Calculated properties

- BaLa2Zn3 (space group P4/mmm): PBEsol density of electronic states g(E) within roughly 0.2 eV on either side of the Fermi level 0.863 states/eV per atom
- tetragonal AlCuPdZn (space group No. 99), neutral vacant zinc site (Va_Zn), vs. pure elements, 32 atoms/cell: PET-OMAD-S (machine-learned potential) formation enthalpy 1.3 eV
- CaAuIn2 (space group Cmcm), (010) surface, 10.8 Å film: r2SCAN mean nearest-neighbour distance 2.901 Å, slab thickness between the outermost nuclei 8.846 Å, minimum nearest-neighbour distance 2.809 Å
- RuO2 (space group Pa-3), S substituting for O, 1 in 32: HSE06 (remark: doubtful: it includes the strain energy of another functional's geometry) substitution energy 2.2 eV
- PdAl2 (space group Pnma), Li substituting for Pd, 1 in 8: TM density of electronic states g(E) within roughly 0.4 eV on either side of the Fermi level 0.254 states/eV per atom
- cubic GaNi4Zr (space group No. 216), cadmium atom occupying a gallium lattice site (Cd_Ga), 1 out of 4: HSE06 density of electronic states g(E) within roughly 0.4 eV on either side of the Fermi level 0.556 states/eV per atom
- SnPtO4 (space group I41md), N substituting for O (next to 1 Pt and 2 Sn), 1 in 16: r2SCAN (remark: doubtful: the cell isn't fully relaxed) total magnetization of the cell 1 μB, maximum local spin moment 0.644 μB
- monoclinic Ba7OSb4 (space group No. 12), (001) facet, slab thickness = 9.7 Å: HISS+SOC E_vac − E_CBM 1.4 eV
- tetragonal NiPd9Sn2 (space group No. 123), lead atom occupying a tin lattice site (Pb_Sn), 1 out of 4: HISS (remark: doubtful: the cells may be in different spin or electronic states, so their differences needn't come from the stated change) total magnetization of the cell 4.845 μB
- trigonal CGa6Nb10 (space group No. 162): HISS density of electronic states g(E) within roughly 0.4 eV on either side of the Fermi level 0.412 states/eV per atom
- rhombohedral B2FeInO6 (space group No. 148), magnesium atom occupying an indium lattice site (Mg_In), 1 out of 7: r2SCAN (remark: not the ground state) total magnetization of the cell 34 μB, maximum local spin moment 4.106 μB
- Y2NiF8 (space group C2/m): r2SCAN+rVV10 maximum local spin moment 1.757 μB